Simulation summary

According to GGA-PBEsol, As3BN4 (P-43m) (on the lattice of In3BN4) has a computed VBM–CBM gap of 0.00 eV.
At the r²SCAN level, rhombohedral calcium rhodium phosphide (Ca2Rh3P) (No. 166) shows a computed VBM–CBM gap of 0.00 eV.